DFT results

Compound  Space group  Case  Functional  Displacement of C from the lattice site [Å]
MgO  Fm-3m  C on O's site, charge -2  DFT-r2SCAN  0.00
c-boron nitride  -  C$_{B}$, charge state q = 0, spin S = 1/2  DFT-r2SCAN  0.31
gallium arsenide (GaAs)  -  C$_{Ga}$, charge state q = 0, spin S = 1/2  DFT-r2SCAN  0.01
aluminum nitride (AlN)  -  C$_{Al}$, neutral defect with 1 unpaired electron, carbon relaxed off-center  DFT-r2SCAN  0.59